DFT results

When tin at the germanium position (Sn_Ge) (site 4 of 8) in Ge₈SSe₆Te (P1) (substitution level 1/24) is calculated with r2SCANh (remark: doubtful: it relaxed to a cell whose proportions differ from the given one's by over 8%), the calculated largest gap near E_F is 0.663 eV and the calculated occupied-unoccupied gap is 0.663 eV.
We ran HSE06 on a neutral Cu interstitial in LiSc2BiO6 (R3) (40-atom cell) and found that its maximum host-atom displacement is 0.779 Å.
We ran HSE06 on Pb substituting for Al in A15 Nb3Al (Pm-3n) (1 in 8) (remark: doubtful: it includes the strain energy of another functional's geometry) and found that its substitution energy is 0.9 eV.
When a neutral magnesium interstitial (Mgᵢ) in MgYSn₂ (I4̄2m) (32-atom supercell) is calculated with HSE06, the near-Fermi-level density of states (DOS, window half-width ≈ 0.4 eV) is 0.241 states/eV per atom.
When Hg₃Zn₂Se₂Te₃ (Cm) is calculated with GAM (remark: doubtful: it includes the strain energy of another functional's geometry), the formation energy from the elements is -0.1 eV atom⁻¹.
We ran BEEF-vdW on a (101̄0) surface slab of AuGa (approximately 10 Å thick, with Pb on the outermost Ga sites) (remark: doubtful) and found that its near-Fermi-level density of states (DOS, window half-width ≈ 0.2 eV) is 0.387 states/eV per atom.
We ran LDA on a (110) surface slab of PdNi₄ (thickness ≈ 9 Å, indexed as {100} in the underlying cubic cell, Au substituted for the outermost Pd) and found that its near-Fermi-level density of states (DOS, window half-width ≈ 0.2 eV) is 1.686 states/eV per atom, its spin polarization near the Fermi level is -81.04 % and its largest atomic spin magnetic moment is 0.719 Bohr magnetons.
We ran BLYP on V₂PdAg (C2/m) and found that its near-Fermi-level density of states (DOS, window half-width ≈ 0.4 eV) is 1.145 states/eV per atom.
We ran optB88-vdW on Hg7ZnTe8 (Amm2) and found that its calculated occupied-unoccupied gap is 0.000 eV.
When PtPd₃ (P6̄m2) is calculated with PBEsol, the near-Fermi-level density of states (DOS, window half-width ≈ 0.2 eV) is 2.013 states/eV per atom and the average v_F is 2.606 10⁵ m/s.
We ran r2SCAN+rVV10+SOC on a neutral vacancy on the aluminum sublattice (V_Al) (next to 4 Ag and 6 Al) in YAg₅Al₇ (C2) (26-atom supercell) and found that its near-Fermi-level density of states (DOS, window half-width ≈ 0.4 eV) is 0.261 states/eV per atom.
We ran HSE06 on gallium at the aluminum position (Ga_Al) in Co₃Al₂Si (P4/mmm) (substitution level 1/8) and found that its near-Fermi-level density of states (DOS, window half-width ≈ 0.4 eV) is 0.247 states/eV per atom, its spin polarization near the Fermi level is 9.65 %, its net spin magnetisation per cell is 7.697 Bohr magnetons and its largest atomic spin magnetic moment is 0.896 Bohr magnetons.